Computed values

* low-density non-crystalline InGaZnO4 (mass density 5.53 g/cm³), O atom (neighbours In at 2.03 Å (which has 5 O), In at 2.09 Å (6 O), In at 2.16 Å (4 O); 3.35 Å from the defect) at an O vacancy (charge 0; the missing O was bonded to 3 In and 1 Ga; nearest metals In at 1.7 Å, Ga at 1.8 Å, In at 2.4 Å, In at 2.6 Å and Zn at 3.3 Å): DFT-r2SCAN (remark: such values missed their lab check; a learned potential made the glass; the sign means little, as η is near 1) ¹⁷O QCC (C_Q) 5.04 MHz, electric field gradient asymmetry parameter 0.97
* amorphous multicomponent oxide with In, Ga and Zn cations in a mole ratio of 2:1:1, O atom (bonded to 2 In and 1 Ga; 2.40 Å from the defect) at interstitial H (charge +1; as a hydroxyl; nearest metals Ga at 2.5 Å, In at 2.7 Å, In at 3.0 Å, In at 3.3 Å and Zn at 3.5 Å): LAK on r²SCAN geometries (remark: such values missed their lab check; a learned potential made the glass) ¹⁷O QCC (C_Q) 4.42 MHz